DFT (r2SCAN) run on scandium tantalate (ScTaO4) in P-4m2, no. 115, on the lattice of YTaO4 (remark: doubtful) finished: mean electron mass = 0.74 m_e